Calculated properties

HSE06 gives tetragonal Co2WSi3 (space group #115) (ε_biax = -0.8% in the (001) plane) a theoretical lowest direct bandgap of 0.805 eV, an energy relative to the unstrained structure of 2.236 meV per atom and an average of the two in-plane principal stresses (tension taken as positive) of -3.277 GPa.

HSE06 gives Ba4SnCl10 (space group I4/m) a theoretical lowest direct bandgap of 5.121 eV and a directionally averaged hole effective mass (harmonic mean) of 2.350 m₀.

DD-PBE0 gives rhombohedral LuSF (space group #166) (sheared by +1.12% between the [0001] and [11-20] axes) a theoretical lowest direct bandgap of 4.781 eV.

GGA-PBEsol gives monoclinic Cu4AlGa2BS8 (space group #5) (ε_biax = -1% in the (001) plane) a theoretical lowest direct bandgap of 1.492 eV.

GLLB-SC gives SiGe (space group P-6m2) (+0.75% biaxial strain in the (10-10) plane) a theoretical lowest direct bandgap of 1.017 eV.

evGW0@PBEsol gives orthorhombic IF5 (space group #36) (external pressure of 3 GPa) a theoretical lowest direct bandgap of 8.464 eV.

PBEsol+SOC gives hexagonal NaGaO2 (space group #194) (lattice fixed to that of CuGaO2) a theoretical lowest direct bandgap of 2.280 eV.

DD-RSH-CAM gives monoclinic Ca2Si3O8 (space group #12) a theoretical lowest direct bandgap of 8.611 eV.

evGW@r²SCAN gives LiAgBi2Se4 (space group P2/m) a theoretical lowest direct bandgap of 1.438 eV.

Measurements on unstrained CdSnAs2 (chalcopyrite, I-42d) find a band gap of 0.26 eV (0 K). HSE06 predicts that chalcopyrite CdSnAs2 (space group #122) (ε_biax = +0.75% in the (110) plane) has a theoretical lowest direct bandgap of 0.262 eV.

HSE06 predicts that trigonal GaAl6BN8 (space group #156) has a theoretical lowest direct bandgap of 4.915 eV and a directionally averaged hole effective mass (harmonic mean) of 0.726 m₀.

HSEsol gives monoclinic CI3F3Si (space group #12) a theoretical lowest direct bandgap of 3.600 eV.

HSE06 gives orthorhombic Cu2CdGeS2Te2 (space group #42) a theoretical lowest direct bandgap of 0.858 eV.

PBE0 gives monoclinic Pb7SnS6Se2 (space group #10) (ε_biax = +1.5% in the (100) plane) (remark: doubtful: the k-points may have missed a band edge, or a crossing of bands) a theoretical lowest direct bandgap of 1.172 eV.

HSE12s predicts that a 2D sheet of Sn2SeTe (both in-plane lattice constants changed by +1%) has a theoretical lowest direct bandgap of 1.296 eV and a directionally averaged hole effective mass (harmonic mean) of 0.228 m₀.

GGA-PBEsol gives orthorhombic Mg8SeTe7 (space group #25) ([010] axis strained uniaxially by +3%) a theoretical lowest direct bandgap of 2.056 eV.